Simulation summary

formula	case	method	remark	result
bare a-HfO<sub>2</sub>	etch step NF3(g) → 2 F (each on 1 Hf) + NF (on 1 O) (NF3 breaking its N-F bond), 1.19 nm² cell	rev-vdW-DF2//r2SCAN+rVV10	not checked against measurements; one patch of a glass that a learned potential made	activation barrier (from the adsorbed state) 0.00 eV; transition-state energy (relative to the separated reactants) -0.42 eV; reverse barrier 4.27 eV; overall barrier (largest rise from any state to a later one) 0.00 eV
clean InAs(111)B-2×2	reaction H2S(g) → SH* + H* (dissociative adsorption) at two atoms of one trimer (bare As and bare As), 1.92 nm² cell	HSE06-D3(BJ)//r2SCAN+rVV10	r2SCAN+rVV10 missed its lab check on barriers	activation barrier (from the adsorbed state) 1.73 eV; transition-state energy (relative to the separated reactants) 1.40 eV; overall barrier (largest rise from any state to a later one) 1.73 eV
H-covered AlN(0001)	reaction GaCl3(g) + H* → GaCl2* + HCl(g) (exchange with a surface group; the molecule's Cl atom bonds to the surface group's H atom, and the rest of the molecule stays on the surface) at a surface Al atom, H on three top atoms in four, 1.00 nm² cell	RPBE//r2SCAN+rVV10	not checked against measurements	activation barrier (from the adsorbed state) 1.57 eV; transition-state energy (relative to the separated reactants) 0.53 eV
Ge(100)-(2×1), with one OH and one H on each dimer, and every OH on the same side of the row	reaction O-H* + ZrCl4 → O-ZrCl3* + HCl (first ligand exchange), 1.28 nm² cell	RPBE//r2SCAN+rVV10	r2SCAN+rVV10 missed its lab check on barriers	activation barrier (from the adsorbed state) 0.76 eV; transition-state energy (relative to the separated reactants) 0.65 eV; reverse barrier (from the adsorbed products) 0.23 eV; overall barrier (largest rise from any state to a later one, desorption included) 0.76 eV